| formula | system | functional | remark | isotropic hyperfine constant a(²⁹Si) [MHz] | ²⁹Si anisotropic HFCC A_aniso (A∥ = A_iso + 2A_aniso) [MHz] |
|---|---|---|---|---|---|
| Si | manganese at a substitutional site, charge -2, spin 5/2, about Td symmetry, nucleus: Si with 4 Si at 2.35 to 2.36 Å, 7.71 Å from the atom with the most spin, mean of 12 alike | r2SCAN on HSE06 geometries | the isotropic part lacks core polarization | -0.90 | -0.15 |